DFT results

- C2H4 adsorbed at the bare (101) facet of anatase-phase TiO2, coverage 0.86 per nm², intact: r²SCAN+rVV10 adsorption energy, negative when adsorption is favourable -0.58 eV